O vacancy with added F near the amorphous SiO2/amorphous InGaZnO4 interface, 6.4 Å into the amorphous InGaZnO4 from interface 1 by r2SCAN meta-GGA (remark: one site in one model; a nearby site is lower; a lower state of another sort isn't counted; a lower structure may be missing; not checked against measurements) → E_reaction (passivation, F2 reservoir) at E_F = E_midgap of amorphous InGaZnO4, negative for exothermic -3.92 eV, ΔE_pass for HF → passivated defect + 1/2 H2, E_F at midgap of a-InGaZnO4 (negative = exothermic) -1.10 eV
an O vacancy with added 2 F near the interface of amorphous Al2O3 on amorphous InGaZnO4, 0.4 Å into the amorphous Al2O3 from interface 2 by HISS (remark: one site in one model; includes a wider rearrangement of the stack; an unsure charge correction; a lower structure may be missing; not checked against measurements) → E_reaction (passivation, F2 reservoir) at E_F = E_midgap of amorphous InGaZnO4, negative for exothermic -5.41 eV, passivation energy from 2 HF with H2 as by-product, negative when exothermic, Fermi level mid-gap in amorphous InGaZnO4 0.67 eV